Calculated properties

When the gas-phase ion-pair formation e⁻ + SiH2(thf) → SiH2⁻ + THF⁺ + e⁻ (thf: tetrahydrofuran) is calculated with PBE0-D3(BJ)//ωB97X-D3(BJ) (remark: not checked against measurements), the thermochemical threshold at 0 K is 8.81 eV.
We ran B2GP-PLYP-D3(BJ)//ωB97X-D3(BJ) on the reaction TaF₅(C₂H₄)(g) + e⁻ → TaF₄(C₂H₄)⁻(g) + F(g) (remark: not checked against measurements) and found that its thermochemical threshold at 0 K is 3.06 eV.
We ran scalar-relativistic r²SCAN on a pair of neutral Ba and Bi atoms in vacuum (lowest electronic state found) and found that its gap from the lowest to the next electron configuration found with the atoms 1.8 Å apart is 0.57 eV, its gap from the lowest to the next electron configuration found with the atoms 2.6 Å apart is 0.56 eV and its gap from the lowest to the next electron configuration found with the atoms 2.8 Å apart is 0.09 eV.
We ran HSE06-D3(BJ)//r²SCAN+rVV10 on the etch step (*O)2SiF2 + PF5(g) → (*O)SiF3 + *OPF4 (PF5 breaking the Si-O back bond) on α-quartz SiO₂(0001) with a silanol number of 9.7 OH/nm² (all geminal) (1.44 nm² cell) (remark: not checked against measurements) and found that its adsorption energy of the pre-reaction complex (negative if exothermic) is -0.39 eV, its reaction energy ΔEr (product relative to isolated reactants) is 2.27 eV and its energy of reaction from isolated reactants to product at the most favorable site sampled is 2.13 eV.
We ran RPBE//r²SCAN+rVV10 on the reaction Ga* + 3 F* + THF(g) → Ga vacancy + GaF3(THF)(g) at a top Ga atom (originally bonded to 3 F and 2 O) on fluorinated β-Ga2O3(010), with 11.6 F per nm² (1.37 nm² cell) (remark: not checked against measurements; the surface is metastable, as it has a lower form) and found that its overall reaction energy per atom removed is 1.33 eV.
We ran r²SCAN+rVV10 on one H2O molecule in Si₄O₅N₂ (amorphous) (at one cell's bottleneck, in a ring of 8 Si, 3 N and 5 O atoms, centred 2.07 Å from the nearest atom of the undisturbed glass, closest contact H to O 1.73 Å) (remark: a learned potential made the glass; for the intact gas, which may also react with the glass; a lower path may be missing) and found that its hop length d over the migration barrier is 2.6 angstrom, its greatest start-to-end displacement of an atom of the glass matrix in the activated hop is 0.6 angstrom, its hopping barrier for that one jump from its shallower minimum, using coarser settings is 0.39 eV and its ETS − E(deeper site) for that single hop at coarser settings is 1.42 eV.
We ran transition-state theory with Eckart tunneling on ωB97M-V//ωB97X-D3(BJ) on InCl₃ + SiHCl₃ → In(SiCl₃)Cl₂ + HCl (silylation, gas phase) (remark: not checked against measurements) and found that its log10 rate constant (cm3 molecule-1 s-1, 100 °C, high-P limit) is -35.9, its log10 rate constant (cm3 molecule-1 s-1, 200 °C, high-P limit) is -31.5, its log10 rate constant (cm3 molecule-1 s-1, 300 °C, high-P limit) is -28.5 and its log10 rate constant (cm3 molecule-1 s-1, 400 °C, high-P limit) is -26.4.
When a Si atom (in H8NSi3; bonded to 3 H and N; Si-N 1.80 Å) of reacted trisilylamine (split into H8NSi3 (on O and Zn) and H (on Ga)) on clean amorphous InGaZnO₄ surface (coverage 0.86 per nm²) is calculated with r²SCAN on r²SCAN+rVV10 geometries (remark: one small patch, and a learned potential made the glass; other products may be lower), the ground-state Bader charge of Si is 2.69 e, the Bader charge on Si in the core-hole state, including the charge of the hole is 1.95 e and the increase in the adsorbate's Bader electron population with the core hole (an overestimate of the charge transfer) is 0.15.